Q: What does rSCAN give for a sheet of Cr2Si2TeS5 (remark: not the ground state)?
A: The highest spin moment of any atom is 3.107 μB.

Task: estimate the PW91 result for H4FeMnO4 (P2/m) (remark: not the ground state).
Answer: highest spin moment of any atom 4.429 μB

Task: estimate the DFT-PBEsol result for neutral V(Cu) in 2H-copper indium oxide (P63/mmc) (32-atom host supercell).
Answer: highest spin moment of any atom 0.113 μB

Q: What does DFT-PBEsol give for neutral V(Ge) (site 2 of 2) in PbGe3O8 (Immm) (24-atom host supercell) (remark: doubtful)?
A: The highest spin moment of any atom is 0.763 μB.

Task: estimate the DFT-PBEsol result for Se(Cl) in cesium rubidium chloride CsRbCl2 (P4/mmm) (site fraction 1/16) (remark: doubtful).
Answer: highest spin moment of any atom 0.487 μB

Task: estimate the HSE03 result for In2V2O3S3 (C2).
Answer: highest spin moment of any atom 1.461 μB

Task: estimate the DFT-PBE result for neutral Zn(Sc) in scandium zinc indium oxide ScZnInO4 (Imma) (28-atom host supercell).
Answer: highest spin moment of any atom 0.112 μB

Task: estimate the r2SCAN+D3(BJ) result for a sheet of VF4 (vanadium(IV) fluoride) (P21/c) (1 monolayer).
Answer: highest spin moment of any atom 1.010 μB

Task: estimate the HSE06+D3(BJ) result for Cu2SeSO8 (Amm2).
Answer: highest spin moment of any atom 0.814 μB

Task: estimate the SCAN result for neutral V(Sb) in skutterudite cobalt triantimonide (32-atom host supercell).
Answer: highest spin moment of any atom 0.832 μB

Task: estimate the DFT (LDA) result for N substituting for O in rutile SnO2 (P42/mnm) (under +3% of biaxial strain in the (001) plane, 25% N) (remark: doubtful).
Answer: highest spin moment of any atom 0.672 μB

Task: estimate the HSEsol result for the (100) TiBrCl surface (P4/nmm) (thickness t = 11.5 Å).
Answer: highest spin moment of any atom 1.751 μB